Calculated properties

According to DFT (PBE), IrPt3Si4 [Pm] has an a-axis length of 5.552 Å, a unit cell dimension b of 3.610 Å, a unit cell dimension c of 6.022 Å, a calculated density of 12.24 g/cm³, an average nearest-neighbor distance of 2.426 Å and an interaxial angle β in the conventional cell of 90.37 deg.

At the r²SCAN+rVV10 level, 1T-TiSe2 [P-3m1] (-3.6% biaxial strain in the (0001) plane, other dimensions held) shows a minimum optical phonon frequency ω_min at the Γ point (imaginary modes negative) of 146.6 cm⁻¹.

At the vdW-DF-cx level, ScBi2FeO6 [C2/m] shows a ΔH_f of -1.84 eV atom⁻¹.

At the PBE+D3(BJ) level, W4S7Se [Pm] (+0.5% uniaxial strain along [010]) (remark: doubtful) shows an electron band mass of 0.62 m_e.

At the DFT (PBEsol) level, zinc-blende AlP (-1.5% uniaxial strain along [001]) shows a volume per atom of 20.3 Å³ per atom.

According to PET-OMat-S (machine-learned potential), Sn4Si4C5Ge3 [Pm] has a volume per atom of 17.3 Å³ per atom.

At the DFT (PBEsol) level, AlScLa2O6 [P4/mmm] shows a harmonic average of the effective mass of holes over crystal directions of 0.744 m_e, an arithmetic mean of the Voigt and Reuss shear moduli of 70.17 GPa, a Young's modulus (Voigt–Reuss–Hill average) of 187.0 GPa, an elastic tensor component C11 of 358.2 GPa and an elastic tensor component C12 of 97.19 GPa.

According to DFT (PBE), SnCuAg2 [Pm] (+3.6% uniaxial strain along [010]) has a volume per atom of 18.1 Å³ per atom.

According to r2SCAN meta-GGA, SrHI [P4/nmm] has a calculated direct band gap of 3.861 eV.

According to MACE-MPA-0 (machine-learned potential), Co6Zr7 [R-3m] has a minimum optical phonon frequency ω_min at the Γ point (imaginary modes negative) of 42.02 cm⁻¹.

At the SevenNet-l3i5 (machine-learned potential) level, Al2NP [P3m1] (-1% biaxial strain in the (0001) plane) shows a volume per atom of 14.5 Å³ per atom.

At the PBEsol+D3 level, ordered AlP0.75As0.25 [Cm] shows a harmonic average of the effective mass of holes over crystal directions of 0.315 m_e.